First-principles data

According to DFT-LDA, CuLi8 (I4/mmm, No. 139) (+2% biaxial strain parallel to (100)) has an electronic DOS in a window of about ±0.2 eV centered on the Fermi energy of 0.474 states/eV per atom.
According to r2SCAN meta-GGA, Si2W3 (P4/mbm, No. 127) (at the lattice parameters of Nb3Si2) has an electronic DOS in a window of about ±0.2 eV centered on the Fermi energy of 0.623 states/eV per atom, a Voigt–Reuss–Hill shear modulus of 57.89 GPa, a VRH-averaged elastic modulus E of 155.2 GPa, an elastic constant C11 of 227.6 GPa, an elastic constant C12 of 145.4 GPa and an elastic constant C13 of 132.3 GPa.
According to LAK, Cu2InO2Se2Y (P4mm, No. 99) has an electronic DOS in a window of about ±0.2 eV centered on the Fermi energy of 0.171 states/eV per atom.
At the GGA-PBEsol level, SnC (tin carbide) (Fm-3m, No. 225) shows an electronic DOS in a window of about ±0.2 eV centered on the Fermi energy of 0.424 states/eV per atom, an avg. Fermi velocity vF of 6.731 10⁵ m/s and an energy relative to the R3m phase of 439.8 meV/atom.
According to MS-B86bl, Co5Ru4Ni (P3m1) has an electronic DOS in a window of about ±0.2 eV centered on the Fermi energy of 0.867 states/eV per atom, a spin polarization near EF of -1.49 % and a highest spin moment of any atom of 1.622 μ_B.
At the HSE06 hybrid DFT level, GeNiS2 (P4/nmm, No. 129) shows an electronic DOS in a window of about ±0.2 eV centered on the Fermi energy of 0.049 states/eV per atom.
According to DFT-LDA, ZrAgGa (P-62m) has an electronic DOS in a window of about ±0.2 eV centered on the Fermi energy of 0.368 states/eV per atom.
According to r2SCAN meta-GGA, Hf2VIn (P4/mmm) (+1% biaxial strain in the (001) plane) has an electronic DOS in a window of about ±0.2 eV centered on the Fermi energy of 1.009 states/eV per atom, an avg. Fermi velocity vF of 2.920 10⁵ m/s, a ΔE vs. the undeformed cell of 1.646 meV/atom and a half-trace of the in-plane stress tensor (compression negative) of 1.317 GPa.
According to vdW-DF3-opt1, Co4Ta5W (P4/mmm, No. 123) has an electronic DOS in a window of about ±0.2 eV centered on the Fermi energy of 1.052 states/eV per atom.
According to HSE06 hybrid DFT, S2Sc3Si (Immm, No. 71) (+1% biaxial strain parallel to (001)) has an electronic DOS in a window of about ±0.2 eV centered on the Fermi energy of 0.235 states/eV per atom, a ΔE vs. the undeformed cell of 2.244 meV/atom and a half-trace of the in-plane stress tensor (compression negative) of 1.962 GPa.
According to DFT-LDA, Hg2SSn2Te3 (Pmmm, No. 47) has an electronic DOS in a window of about ±0.2 eV centered on the Fermi energy of 0.356 states/eV per atom.
According to GGA-PBEsol, C2Pd2Pt (C2, No. 5) has an electronic DOS in a window of about ±0.2 eV centered on the Fermi energy of 0.444 states/eV per atom.
According to rSCAN, As2HfMn2 (I4/mmm, No. 139) has an electronic DOS in a window of about ±0.2 eV centered on the Fermi energy of 0.755 states/eV per atom.
At the PBEsol+SOC level, TaTi5 (P-62m, No. 189) (+2.4% axial strain along [0001] at fixed cross-section) shows an electronic DOS in a window of about ±0.2 eV centered on the Fermi energy of 1.516 states/eV per atom, a ΔE vs. the undeformed cell of 6.269 meV/atom and a uniaxial stress (tension positive) of 4.867 GPa.
At the HSE06 hybrid DFT level, C3Hf3NV (R3m, No. 160) shows an electronic DOS in a window of about ±0.2 eV centered on the Fermi energy of 0.120 states/eV per atom.
According to r2SCAN meta-GGA, Fe3Ni (P2/m) has an electronic DOS in a window of about ±0.2 eV centered on the Fermi energy of 0.588 states/eV per atom, an avg. Fermi velocity vF of 4.150 10⁵ m/s, a spin polarization near EF of -56.82 % and a highest spin moment of any atom of 2.805 μ_B.